Computed values

With r2SCAN ΔSCF, we obtain for a Zn atom (neighbours O at 1.84, 1.85 and 1.96 Å; nearest metal In at 3.03 Å; 2.2 Å from the defect) at an O vacancy (charge +2; the missing O was bonded to 1 Ga and 3 Zn; nearest metals Zn at 2.2 Å, Ga at 2.2 Å, Zn at 2.2 Å, Zn at 2.6 Å and Ga at 3.2 Å) in amorphous In-Ga-Zn oxide (In:Ga:Zn = 2:1:3) (remark: not checked against measurements; a learned potential made the glass; includes a lasting rearrangement of the glass; without the cell's charged background, about 0.2 eV higher per unit of positive charge) a core-level Zn 2p binding-energy shift (relative to its element's mean in the defect-free film) of 0.53 eV.
Calculations on a Zn atom (with a share of the trapped electrons; neighbours O at 1.94, 2.11 and 2.26 Å; nearest metal Zn at 2.37 Å; 3.62 Å from the defect) at interstitial H (charge -1; as a hydroxyl; nearest metals Ga at 2.3 Å, Zn at 2.4 Å, Ga at 2.6 Å, Ga at 2.7 Å and Zn at 2.8 Å) in amorphous Ga-Zn mixed oxide with a molar Ga-to-Zn ratio of 1:2 with LAK ΔSCF on r2SCAN geometries (remark: not checked against measurements; a learned potential made the glass; it may ionize in a larger cell; metals trap two of the electrons, and in HSE06 such forms are almost never as stable as charge +1; without the cell's charged background, about 0.2 eV higher per unit of positive charge) yield a core-level Zn 2p binding-energy shift (relative to its element's mean in the defect-free film) of -0.50 eV.
Calculations on a Zn atom (with a share of the trapped electrons; neighbours O at 1.96, 2.04 and 2.17 Å; nearest metal Zn at 2.48 Å; 4.04 Å from the defect) at interstitial H (charge -1; as a hydroxyl; nearest metals Zn at 2.5 Å, Zn at 2.6 Å, Zn at 2.6 Å, In at 2.7 Å and In at 2.7 Å) in amorphous In-Zn mixed oxide with a molar In-to-Zn ratio of 1:2 with LAK ΔSCF on r2SCAN geometries (remark: not checked against measurements; a learned potential made the glass; it may ionize in a larger cell; metals trap two of the electrons, and in HSE06 such forms are almost never as stable as charge +1; includes a lasting rearrangement of the glass; without the cell's charged background, about 0.2 eV higher per unit of positive charge) yield a core-level Zn 2p binding-energy shift (relative to its element's mean in the defect-free film) of -0.09 eV.
Calculations on a Zn atom (bonded to 3 O at 1.83 to 2.08 Å and 1 N at 2.02 Å; bonded to the added N; 0.2 Å into the amorphous InGaZnO4 from the interface) at N on O's site with added H (charge 0; 0.7 Å into the amorphous InGaZnO4 from the interface) in a stack of amorphous Al2O3 on amorphous InGaZnO4 with PBEsol ΔSCF on HSE06 geometries (remark: atoms' shifts narrowly missed their lab check; one small model of the interface; includes a wider rearrangement of the stack) yield a core-level Zn 2p binding-energy shift (relative to the mean line inside the amorphous InGaZnO4 without the defect) of 0.19 eV, an initial-state part of the Zn 2p shift (relative to the mean line inside the amorphous InGaZnO4 without the defect) of 0.22 eV and a final-state (screening) part of the Zn 2p shift (relative to the mean line inside the amorphous InGaZnO4 without the defect) of -0.03 eV.
Calculations on a Zn atom (neighbours O at 1.86, 2.00, 2.09 and 2.29 Å; nearest metal Ga at 2.85 Å; 3.85 Å from the defect) at an O vacancy (charge +2; the missing O was bonded to 2 Ga and 2 Zn; nearest metals Ga at 2.1 Å, Ga at 2.3 Å, Zn at 2.4 Å, Zn at 2.7 Å and Ga at 3.6 Å) in amorphous Ga-Zn mixed oxide with a molar Ga-to-Zn ratio of 2:1 with r2SCAN ΔSCF (remark: not checked against measurements; a learned potential made the glass; without the cell's charged background, about 0.2 eV higher per unit of positive charge) yield a core-level Zn 2p binding-energy shift (relative to its element's mean in the defect-free film) of 0.25 eV.
With r2SCAN ΔSCF on HSE06 geometries, we obtain for a Zn atom (bonded to 4 O at 1.90 to 2.03 Å; 2.9 Å from the defect's centre; 5.3 Å into the amorphous InGaZn4O7 from the other interface) at interstitial H (charge +1; 6.9 Å into the amorphous InGaZn4O7 from the interface) in a stack of amorphous InGaZn4O7 capped with amorphous Al2O3 (remark: atoms' shifts narrowly missed their lab check; one small model of the interface; atoms move off their sites) a core-level Zn 2p binding-energy shift (relative to the mean line inside the amorphous InGaZn4O7 without the defect) of 0.58 eV.
Calculations on a Zn atom (neighbours O at 1.97, 2.04 and 2.04 Å; H at 1.58 Å; nearest metal Zn at 2.76 Å; 1.58 Å from the defect) at an O vacancy holding one H (charge -1; as H on metal; the missing O was bonded to 1 In and 2 Zn; nearest metals Zn at 1.8 Å, In at 2.4 Å, Zn at 2.4 Å, In at 3.4 Å and Zn at 3.7 Å) in amorphous In-Zn mixed oxide with a molar In-to-Zn ratio of 1:1 with LAK ΔSCF on r2SCAN geometries (remark: not checked against measurements; a learned potential made the glass; it may ionize in a larger cell; metals trap two of the electrons, and in HSE06 such forms are almost never as stable as charge +1; without the cell's charged background, about 0.2 eV higher per unit of positive charge) yield a core-level Zn 2p binding-energy shift (relative to its element's mean in the defect-free film) of 0.18 eV.
Calculations on a Zn atom (with a share of the trapped electrons; neighbours O at 1.92, 2.22 and 2.30 Å; nearest metal Zn at 2.39 Å; 1.66 Å from the defect) at an O vacancy holding one H (charge -1; as H on metal; the missing O was bonded to 1 Ga and 3 Zn; nearest metals Zn at 1.7 Å, Ga at 1.7 Å, Zn at 1.8 Å, Zn at 2.1 Å and Zn at 3.7 Å) in amorphous Ga-Zn oxide (Ga:Zn = 1:1) with HSE06 ΔSCF on r2SCAN geometries (remark: not checked against measurements; a learned potential made the glass; it may ionize in a larger cell; metals trap two of the electrons; without the cell's charged background, about 0.2 eV higher per unit of positive charge) yield a core-level Zn 2p binding-energy shift (relative to its element's mean in the defect-free film) of -0.62 eV.
Calculations on a Zn atom (neighbours O at 1.93, 1.98, 1.99 and 2.02 Å; nearest metal In at 2.93 Å) in amorphous phase of In-Ga-Zn-O with 3:2:1 cation stoichiometry (defect-free, quenched sample 7) with HSE06 ΔSCF on r2SCAN geometries (remark: not checked against measurements; a learned potential made the glass) yield a core-level Zn 2p binding-energy shift (relative to its element's mean in the defect-free film) of 0.22 eV.